CoTaWO6 (P42nm) by r2SCAN+U -> nearest neighbours (W–O) 1.91 Å, nearest neighbours (Ta–O) 1.96 Å, nearest neighbours (Co–O) 2.03 Å
YNi3 (R-3m) by r²SCAN -> nearest neighbours (Ni–Ni) 2.42 Å, nearest neighbours (Y–Ni) 2.83 Å
lithium barium tantalum oxide LiBa3TaO6 (R-3c) by r²SCAN -> nearest neighbours (Ta–O) 2.01 Å, nearest neighbours (Li–O) 2.35 Å, nearest neighbours (Ba–O) 2.65 Å
Eu3PoS4O16 (Pm) by r²SCAN -> nearest neighbours (S–O) 1.45 Å, nearest neighbours (Eu–O) 2.41 Å, nearest neighbours (Po–O) 2.70 Å
lanthanum palladium phosphide La7Pd17P12 (C2/m) by r²SCAN -> nearest neighbours (Pd–P) 2.34 Å, nearest neighbours (La–P) 3.03 Å
Sc4GaAlN2 (P-6m2) by r²SCAN -> nearest neighbours (Sc–N) 2.23 Å, nearest neighbours (Sc–Ga) 2.93 Å, nearest neighbours (Sc–Al) 3.02 Å
Rb3CeTb3Se8 (R-3m) by r2SCAN+rVV10 -> nearest neighbours (Ce–Se) 2.87 Å, nearest neighbours (Tb–Se) 2.88 Å, nearest neighbours (Rb–Se) 3.42 Å
manganese phosphorus trisulfide (MnPS3) (R-3) by r2SCAN+rVV10 -> nearest neighbours (P–S) 2.03 Å, nearest neighbours (Mn–S) 2.60 Å
bismuth cobalt fluoride BiCoF5 (C2/c) by r2SCAN+U -> nearest neighbours (Co–F) 1.98 Å, nearest neighbours (Bi–F) 2.22 Å
FePd8Pt2 intermetallic (C2/m) by r²SCAN -> nearest neighbours (Fe–Pd) 2.69 Å, nearest neighbours (Pd–Pd) 2.69 Å, nearest neighbours (Pt–Pt) 2.74 Å
SrAu2In3 intermetallic (C2/m) by r²SCAN -> nearest neighbours (Au–Au) 2.77 Å, nearest neighbours (Au–In) 2.79 Å, nearest neighbours (Sr–Au) 3.30 Å
SrAg2P2 (I4/mmm) by r²SCAN -> nearest neighbours (P–P) 2.29 Å, nearest neighbours (Ag–P) 2.66 Å, nearest neighbours (Sr–P) 3.27 Å
Gd3Zn11 intermetallic (Immm) by r²SCAN -> nearest neighbours (Zn–Zn) 2.49 Å, nearest neighbours (Gd–Zn) 3.03 Å
Sc5ZrPt4 intermetallic (P4/mmm) by r²SCAN -> nearest neighbours (Sc–Pt) 2.83 Å, nearest neighbours (Sc–Zr) 3.21 Å
LuNH3Cl3 (P-1) by r2SCAN+rVV10 -> nearest neighbours (N–H) 1.02 Å, nearest neighbours (H–Cl) 2.32 Å, nearest neighbours (Lu–N) 2.34 Å, nearest neighbours (Lu–Cl) 2.49 Å
ScBa2GeS5 (Cmc21) by r2SCAN+rVV10 -> nearest neighbours (Ge–S) 2.25 Å, nearest neighbours (Sc–S) 2.44 Å, nearest neighbours (Ba–S) 3.13 Å